Simulation summary

crystal	symmetry	system	method	remark	result
OH-terminated α-cristobalite SiO₂(101) bearing 4.9 single Si–OH groups per square nanometer	-	O atom (in ClHO2V; bonded to H and V; accepting an H bond from O, donating an H bond to O) of the adsorbed product of the step O-VOCl2* + H2O → O-VOCl(OH)* + HCl (earlier: VOCl3 binds at O-H and loses Cl as HCl), at a coverage of 0.61/nm²	HSE06 ΔSCF on r²SCAN+rVV10 geometries	not checked against measurements; the product may have lower forms	O 1s BE shift (reference: O attached to V in VOCl₃ vapor) -0.76 eV
bare (111)-oriented aluminum surface	-	surface Al atom (bonded to 9 Al, and to W of the adsorbate; level with the adsorbate-free surface's top heavy atom) beside intact adsorbed WF6, at a coverage of 0.91/nm²	r²SCAN+rVV10	partly dissociated, with a bond stretched by over 18%; at best metastable, as a reacted form is lower	minimum Al–Al bond length 2.73 Å; maximum Al–Al bond length 2.91 Å; substrate–adsorbate bond distance d(Al–W) 2.75 Å
hydroxylated monoclinic-phase ZrO₂ (-111), bridging OH density 4.5 per nm²	-	ordered monolayer of the aminosilane C12H29NSi (O-H* + R-SiMe2(NMe2) → O-SiMe2R* + HNMe2, R = octyl), 2.25 molecules/nm², 1 per cell	optB88-vdW on rev-vdW-DF2 geometries	not checked against measurements; includes a rearrangement of the surface	average reaction energy per adsorbate (uncoated surface and gas as reference, negative = favourable) -1.81 eV
TS4 of Si-N bond breaking in Si(NH₂)₂F-N(SiH₃)₂ (SiN_x cluster model) by H2O with NH₃ assistance in water	-	3 further explicit waters, etchant at 1 mol/L, associative path; at this point: H transfer	ωB97M-V/SMD//B3LYP-D4	-	bond order (Wiberg) of the Si–N linkage to the departing fragment 0.67; net atomic charge of the silicon centre from intrinsic atomic orbitals 1.83 e; leaving-nitrogen IAO charge -1.35 e
solid La(C12H22NO2)3 (C12H22NO2 has SMILES CCC(C=C([O-])C(C)(C)C)=NCCOC)	-	hypothetical molecular crystal, P-1, primitive cell containing 2 f.u., structure prototype: the Nd analog	PBE0-D4//rev-vdW-DF2	the same calculation in rev-vdW-DF2 missed its lab check on differences between like compounds	static-lattice sublimation energy 150.2 kJ mol⁻¹; approximate solid-to-gas enthalpy change at 298 K (static energy change − 2RT) 145.2 kJ mol⁻¹; dispersion component (D4) of the static energy of sublimation 186.3 kJ mol⁻¹
amorphous oxide of In and Zn in the atomic ratio 2:1	-	O atom (bonded to 3 In and 1 Zn; 2.99 Å from the defect) at an O vacancy holding one H (charge +1; as H on metal; the missing O was bonded to 3 In; nearest metals In at 2.0 Å, In at 2.3 Å, In at 2.4 Å, In at 3.1 Å and In at 3.2 Å)	HSE06 on r²SCAN geometries	such values missed their lab check; a learned potential made the glass; the structure isn't a minimum in HSE06; the sign means little, as η is near 1	NQCC C_Q for ¹⁷O 3.70 MHz
O vacancy near the SiO₂/Si₀.₇₅Ge₀.₂₅(001) interface, Si₀.₇₅Ge₀.₂₅ coherently strained to Si	-	distance from interface 1 into the amorphous SiO₂: 0.4 Å	HSE	one site in one model; one charge is only metastable; this method missed its lab check	thermodynamic charge-state transition energy (+2/+1) from the valence band top of Si₀.₇₅Ge₀.₂₅ -0.03 eV; thermodynamic charge-state transition energy (+2/0) from the valence band top of Si₀.₇₅Ge₀.₂₅ -1.40 eV; thermodynamic charge-state transition energy (+1/0) from the valence band top of Si₀.₇₅Ge₀.₂₅ -2.76 eV
ferroelectric Pca2_1 Hf₀.₅Zr₀.₅O₂(111) film sandwiched between Ru(0001) electrodes under short-circuit conditions	-	6 cation planes thick, ordered alloy, hcp Ru strained to fit the film, abrupt single-domain model, polarization counted from cubic fluorite, with In in place of all the outermost cations and 1/2 O removed for each outermost cation at its top interface, polarized toward the top interface	RPBE on r²SCAN+rVV10 geometries	not checked against measurements	out-of-plane electric field in the film (negative when opposite to the polarization) 6.6 MV/cm
rock-salt PbSe	Fm-3m	Cl interstitial (Clᵢ), using elemental reference phases for the atomic chemical potentials	HSE	a lower state may be missing; the guest may have taken a host atom's site; not checked against measurements	formation energy at the VBM for charge state +1 0.77 eV
amorphous oxide of In and Zn in the atomic ratio 1:3	-	Zn atom (bonded to 3 O; to 4 O without the defect; 2.46 Å from the defect) at an O vacancy holding one H (charge +1; as H on metal; the missing O was bonded to 1 In and 3 Zn; nearest metals Zn at 1.7 Å, Zn at 2.2 Å, In at 2.2 Å, Zn at 2.5 Å and Zn at 3.2 Å)	r²SCAN	such values missed their lab check; a learned potential made the glass	C_Q (e²qQ/h) of ⁶⁷Zn 50.8 MHz; η (EFG) 0.39
adsorbate-free rutile-type GeO₂(110)	-	ordered monolayer of the sulfonic acid C12H26O3S (R-SO3H → RSO3* + H*, R = dodecyl, H* on a surface anion), 4.2 molecules/nm², 3 per cell	rev-vdW-DF2	not checked against measurements; sensitive to the slab's thickness; not every molecule is bonded to the surface	average reaction energy per adsorbate (uncoated surface and gas as reference, negative = favourable) -2.67 eV; ΔE_rxn per unit area (vs uncoated surface + gas, negative if exothermic) -11.2 eV/nm²
dissociation of adsorbed MoBr₄ into adsorbed MoBr₃ and Br on Zn-precovered Mo(110) (14.3 Zn atoms per nm²)	-	in-plane cell area 1.12 nm²	RPBE//rev-vdW-DF2	-	forward activation barrier from the adsorbed reactant 0.66 eV; E_TS − E(gas-phase reactant) -0.11 eV